amorphous InGaZnO4, Zn atom (bonded to 5 O; to 4 O without the defect; 2.69 Å from the defect) at interstitial H (charge -1; as a hydroxyl; nearest metals Zn at 2.3 Å, Ga at 2.4 Å, Zn at 2.6 Å, Ga at 2.7 Å and Zn at 2.7 Å) by DFT (r2SCAN) (remark: such values missed their lab check; a learned potential made the glass; the structure isn't a minimum in HSE06; it may ionize in a larger cell; metals trap two of the electrons, and in HSE06 such forms are almost never as stable as charge +1; includes a lasting rearrangement of the glass; the sign means little, as η is near 1) => zinc-67 quadrupolar coupling C_Q -16.1 MHz, η_Q 0.95
amorphous In-Zn oxide (In:Zn = 1:3), Zn atom (bonded to 4 O; 3.38 Å from the defect) at an O vacancy (charge +2; the missing O was bonded to 2 In and 2 Zn; nearest metals Zn at 1.8 Å, Zn at 2.4 Å, In at 2.6 Å, Zn at 2.6 Å and In at 2.7 Å) by LAK on r2SCAN geometries (remark: such values missed their lab check; a learned potential made the glass) => zinc-67 quadrupolar coupling C_Q 20.5 MHz
amorphous mixed oxide of indium, gallium and zinc in the atomic proportions 10:1:1, Zn atom (bonded to 4 O; 3.41 Å from the defect) at an O vacancy (charge +2; the missing O was bonded to 4 In; nearest metals In at 2.1 Å, In at 2.4 Å, In at 2.6 Å, In at 2.6 Å and Zn at 3.4 Å) by DFT (r2SCAN) (remark: such values missed their lab check; a learned potential made the glass; the sign means little, as η is near 1) => zinc-67 quadrupolar coupling C_Q -25.2 MHz, η_Q 0.94
amorphous mixed oxide of indium, gallium and zinc in the atomic proportions 4:1:1, Zn atom (bonded to 5 O; 2.33 Å from the defect) at interstitial H (charge +1; as a hydroxyl; nearest metals Zn at 2.3 Å, In at 2.6 Å, Ga at 2.7 Å, In at 2.7 Å and In at 2.9 Å) by LAK on r2SCAN geometries (remark: such values missed their lab check; a learned potential made the glass; includes a lasting rearrangement of the glass) => zinc-67 quadrupolar coupling C_Q 9.3 MHz
amorphous In-Ga-Zn oxide (In:Ga:Zn = 1:3:6), Zn atom (bonded to 4 O; 2.69 Å from the defect) at interstitial H (charge +1; as a hydroxyl; nearest metals Zn at 2.4 Å, Zn at 2.5 Å, Zn at 2.7 Å, Ga at 2.9 Å and In at 2.9 Å) by HSE06 on r2SCAN geometries (remark: such values missed their lab check; a learned potential made the glass; the sign means little, as η is near 1) => zinc-67 quadrupolar coupling C_Q 13.0 MHz
amorphous mixed oxide of indium, gallium and zinc in the atomic proportions 2:2:1, Zn atom (bonded to 4 O; to 5 O without the defect; 3.96 Å from the defect) at interstitial H (charge -1; as a hydroxyl; nearest metals Ga at 2.3 Å, In at 2.6 Å, In at 2.7 Å, Ga at 2.7 Å and In at 2.9 Å) by LAK on r2SCAN geometries (remark: such values missed their lab check; a learned potential made the glass; the structure isn't a minimum in HSE06; metals trap two of the electrons, and in HSE06 such forms are almost never as stable as charge +1) => zinc-67 quadrupolar coupling C_Q 23.6 MHz
amorphous mixed oxide of indium, gallium and zinc in the atomic proportions 3:1:2, Zn atom (bonded to 5 O; to 6 O without the defect; 2.55 Å from the defect) at interstitial H (charge -1; as H on metal; nearest metals Zn at 1.6 Å, In at 2.1 Å, Zn at 2.6 Å, Zn at 2.7 Å and Zn at 3.1 Å) by HSE06 on r2SCAN geometries (remark: such values missed their lab check; a learned potential made the glass; usually not the lowest form at this charge) => zinc-67 quadrupolar coupling C_Q 20.1 MHz
amorphous In-Zn oxide (In:Zn = 1:5), Zn atom (neighbours O at 1.92, 1.93, 1.93 and 1.99 Å; nearest metal Zn at 3.12 Å; 2.47 Å from the defect) at interstitial H (charge +1; as a hydroxyl; nearest metals Zn at 2.5 Å, Zn at 2.5 Å, Zn at 2.5 Å, Zn at 2.6 Å and Zn at 2.7 Å) by HSE06 on r2SCAN geometries (remark: such values missed their lab check; a learned potential made the glass) => zinc-67 quadrupolar coupling C_Q -12.1 MHz, η_Q 0.54
amorphous In-Ga-Zn oxide (In:Ga:Zn = 1:1:2), Zn atom (bonded to 4 O and 1 H; to 4 O without the defect; 2.06 Å from the defect) at interstitial H (charge -1; as H on metal; nearest metals Ga at 1.6 Å, Zn at 2.1 Å, Ga at 2.6 Å, Zn at 2.7 Å and Ga at 3.1 Å) by LAK on r2SCAN geometries (remark: such values missed their lab check; a learned potential made the glass; usually not the lowest form at this charge) => zinc-67 quadrupolar coupling C_Q 16.5 MHz
amorphous mixed oxide of indium, gallium and zinc in the atomic proportions 2:1:1, Zn atom (bonded to 4 O; 3.14 Å from the defect) at interstitial H (charge -1; as a hydroxyl; nearest metals In at 2.6 Å, Zn at 2.6 Å, In at 2.6 Å, In at 2.6 Å and Zn at 2.7 Å) by DFT (r2SCAN) (remark: such values missed their lab check; a learned potential made the glass; it may ionize in a larger cell; metals trap two of the electrons, and in HSE06 such forms are almost never as stable as charge +1) => zinc-67 quadrupolar coupling C_Q 25.8 MHz, η_Q 0.87
amorphous mixed oxide of indium, gallium and zinc in the atomic proportions 2:1:3, Zn atom (bonded to 4 O at 1.91 to 2.22 Å), quenched, defect-free, sample ID 2 by r2SCAN with semicore states (remark: such values missed their lab check; a learned potential made the glass) => zinc-67 quadrupolar coupling C_Q 31.1 MHz
amorphous In-Ga-Zn oxide (In:Ga:Zn = 2:1:2), Zn atom (bonded to 4 O at 1.93 to 2.05 Å), defect-free, quenched sample 4 by LAK on r2SCAN geometries (remark: such values missed their lab check; a learned potential made the glass; the sign means little, as η is near 1) => zinc-67 quadrupolar coupling C_Q 17.6 MHz
amorphous indium zinc oxide with an atomic In:Zn ratio of 1:2, Zn atom (bonded to 5 O; 3.73 Å from the defect) at interstitial H (charge -1; as H on metal; nearest metals Zn at 1.5 Å, In at 2.2 Å, Zn at 2.5 Å, In at 2.6 Å and Zn at 2.8 Å) by DFT (r2SCAN) (remark: such values missed their lab check; a learned potential made the glass; usually not the lowest form at this charge; includes a lasting rearrangement of the glass) => zinc-67 quadrupolar coupling C_Q 14.7 MHz, η_Q 0.45
amorphous gallium zinc oxide with an atomic Ga:Zn ratio of 1:5, Zn atom (bonded to 3 O; 3.36 Å from the defect) at interstitial H (charge +1; as a hydroxyl; nearest metals Zn at 2.3 Å, Zn at 2.4 Å, Zn at 2.5 Å, Zn at 2.7 Å and Zn at 2.7 Å) by LAK on r2SCAN geometries (remark: such values missed their lab check; a learned potential made the glass; includes a lasting rearrangement of the glass) => zinc-67 quadrupolar coupling C_Q 53.7 MHz
amorphous indium zinc oxide with an atomic In:Zn ratio of 1:1, Zn atom (bonded to 4 O; 2.90 Å from the defect) at interstitial H (charge +1; as a hydroxyl; nearest metals Zn at 2.5 Å, In at 2.6 Å, In at 2.6 Å, Zn at 2.6 Å and Zn at 2.9 Å) by LAK on r2SCAN geometries (remark: such values missed their lab check; a learned potential made the glass; includes a lasting rearrangement of the glass) => zinc-67 quadrupolar coupling C_Q -23.6 MHz
amorphous In-Ga-Zn oxide (In:Ga:Zn = 1:1:4), Zn atom (bonded to 4 O; 2.42 Å from the defect) at interstitial H (charge +1; as a hydroxyl; nearest metals Zn at 2.3 Å, Zn at 2.4 Å, Zn at 2.5 Å, Zn at 2.6 Å and In at 2.7 Å) by HSE06 on r2SCAN geometries (remark: such values missed their lab check; a learned potential made the glass) => zinc-67 quadrupolar coupling C_Q 11.9 MHz
amorphous In-Ga-Zn oxide (In:Ga:Zn = 5:1:6), Zn atom (bonded to 4 O at 1.87 to 2.03 Å), defect-free, quenched sample 3 by DFT (r2SCAN) (remark: such values missed their lab check; a learned potential made the glass) => zinc-67 quadrupolar coupling C_Q -19.8 MHz, η_Q 0.48
amorphous In-Ga-Zn oxide (In:Ga:Zn = 1:2:1), Zn atom (bonded to 5 O at 1.94 to 2.13 Å), defect-free, quenched sample 2 by LAK on r2SCAN geometries (remark: such values missed their lab check; a learned potential made the glass) => zinc-67 quadrupolar coupling C_Q 23.1 MHz
amorphous mixed oxide of indium, gallium and zinc in the atomic proportions 3:1:1, Zn atom (bonded to 5 O; 3.97 Å from the defect) at interstitial H (charge -1; as a hydroxyl; nearest metals In at 2.5 Å, Zn at 2.7 Å, In at 2.7 Å, In at 2.8 Å and Zn at 3.1 Å) by HSE06 on r2SCAN geometries (remark: such values missed their lab check; a learned potential made the glass; it may ionize in a larger cell; metals trap two of the electrons, and in HSE06 such forms are almost never as stable as charge +1) => zinc-67 quadrupolar coupling C_Q -19.0 MHz
amorphous In-Ga-Zn oxide (In:Ga:Zn = 4:2:3), Zn atom (bonded to 4 O and 1 H; to 5 O without the defect; 1.99 Å from the defect) at an O vacancy holding two H (charge 0; as two H on metals; the missing O was bonded to 3 In and 1 Zn; nearest metals Zn at 2.1 Å, In at 2.2 Å, In at 2.3 Å, In at 2.5 Å and Zn at 3.1 Å) by DFT (r2SCAN) (remark: such values missed their lab check; a learned potential made the glass) => zinc-67 quadrupolar coupling C_Q -21.2 MHz, η_Q 0.45
amorphous gallium zinc oxide with an atomic Ga:Zn ratio of 2:1, Zn atom (bonded to 5 O at 1.99 to 2.17 Å), quenched, defect-free, sample ID 2 by LAK on r2SCAN geometries (remark: such values missed their lab check; a learned potential made the glass; the sign means little, as η is near 1) => zinc-67 quadrupolar coupling C_Q -15.8 MHz